crystal & space group & case & theory & remark & result \\
\hline
Nb2AsP & Imm2, #44 & - & DFT (r2SCAN) & - & density of states within about 0.4 eV of the Fermi level 0.260 states/eV per atom \\
AlGaNAs & Pmm2, #25 & - & DFT (PBEsol) & - & calculated band gap 0.00 eV \\
Mg3AsP & Cmme, #67 & 1 + 1 superlattice & DFT (PBEsol) & - & density 2.656 g/cm³; mean distance to the nearest neighbour 2.605 Å; lattice constant a 8.466 Å; lattice constant b 8.703 Å; lattice constant c 6.069 Å; mean distance from As to its 6 nearest neighbours 2.663 Å \\
calcite-type InBO3 & - & - & MACE-MPA-0 (machine-learned potential) & - & formation energy -2.21 eV per atom \\
FePt2Ni & P4/mmm & - & DFT (PBE) & - & formation energy -0.21 eV per atom \\
MoSTe & - & sheet, two layers, parallel, Te over S & PBE+D3(BJ)-ATM & doubtful & work function 5.87 eV \\
VTeSe & - & sheet & vdW-DF & doubtful & electron affinity 4.72 eV \\
SbAsFeGaO6 & R3, #146 & 1 + 1 superlattice & DFT (LDA) & not the ground state & electron effective mass 1.45 electron masses \\